Simulation summary

formula  symmetry  system  method  remark  (+3/+2) charge transition level above the VBM [eV]  (+3/+2) charge transition level below the CBM [eV]  (+2/0) charge transition level above the VBM [eV]  (+2/0) charge transition level below the CBM [eV]  (0/-1) charge transition level above the VBM [eV]  (0/-1) charge transition level below the CBM [eV]
rhombohedral YOF  R-3m  interstitial Y  r2SCAN with HSE06 band edges  further charges may be stable  4.20  2.44  5.15  1.50  5.96  0.69